Calculated properties

Calculations on interstitial Fe in Zn4SeS3 in P-43m (an ordered alloy) with DD-RSH-CAM yield a nearest-neighbour Fe–S distance, charge state +2 of 2.35 Å, a nearest-neighbour Fe–S distance, charge state +1 of 2.41 Å and a nearest-neighbour Fe–S distance, charge state -1 of 2.39 Å.